Computed values

DFT (LDA) run on FeCr2O4 (Fd-3m) (remark: doubtful: it includes the strain energy of another functional's geometry) finished: E_form = -1.99 eV atom⁻¹ [experimental value: formation enthalpy -1444.7 kJ/mol (chromite, 298 K)]
PBE+D3(BJ) run on InBNSb (P-6m2, No. 187) finished: E_form = 0.68 eV atom⁻¹
DFT (r2SCAN) run on ε-gallium telluride (remark: doubtful: it includes the strain energy of another functional's geometry) finished: E_form = -0.44 eV atom⁻¹ [experimental value: GaTe (C2/m): formation enthalpy -78.8 kJ/mol, or -0.40835 eV/atom (298 K, calorimetry)]
DFT (PBE) run on HgZnSTe (R3m, No. 160) finished: E_form = -0.30 eV atom⁻¹
DFT (PBEsol) run on InGa2AlO6 (R3, No. 146) finished: E_form = -2.12 eV atom⁻¹
DFT (PBE) run on Hf2TiSiO8 (I-4m2) (remark: doubtful: it includes the strain energy of another functional's geometry) finished: E_form = -3.20 eV atom⁻¹
DFT (PBEsol) run on GaAlO3 (R32, No. 155) (remark: doubtful: it includes the strain energy of another functional's geometry) finished: E_form = -2.48 eV atom⁻¹
DFT (PBE) run on SnSiC2 (P6_3mc, No. 186) finished: E_form = 0.41 eV atom⁻¹